{"formula": "hexagonal lanthanum oxide", "sg": "P-3m1", "case": "substitutional Cr on the La site (CrLa), charge -1, spin 2, about C1 symmetry, nucleus: La with 7 O at 2.34 to 2.96 Å, 3.98 Å from the atom with the most spin", "xc": "hybrid DFT (HSE06)", "remark": "hardly checked against measurements for such a metal; the isotropic part lacks core polarization", "principal ¹³⁹La hyperfine coupling of smallest magnitude [MHz]": 2.14, "principal ¹³⁹La hyperfine coupling of second-largest magnitude [MHz]": 2.35, "largest-magnitude principal value of the ¹³⁹La hyperfine tensor [MHz]": 2.86}